Formula  Case  Method  Remark  Energy difference from the polar Pca2_1 phase, E − E(Pca2_1) [meV per formula unit]
antipolar orthorhombic (Pbca) ZrO2 with Se on 1.56% of the anion sites  variable-cell relaxation to zero stress, Zr32O63Se supercell  r²SCAN+rVV10  not checked against measurements  -15.8
ZrO2 in the antipolar Pbca structure, dual-substituted on the cation sublattice with 3.12% Ba and 3.12% Mo  zero stress, one Zr30BaMoO64 special quasirandom structure (SQS)  LDA  not checked against measurements  -18.8
Y,Gd-codoped t-ZrO2 (P42/nmc) with 3.12% Y and 3.12% Gd on the cation sublattice and 1.56% of O sites vacant for charge compensation  zero stress, one Zr30YGdO63 special quasirandom structure (SQS)  PBEsol  the same calculation in r2SCAN+rVV10 missed its lab check  -2.0
P21/c ZrO2 with N and H substituting for 3.12% and 3.12% of the anions respectively  variable-cell relaxation to zero stress, Zr32O60N2H2 supercell  LDA  not checked against measurements  -50.6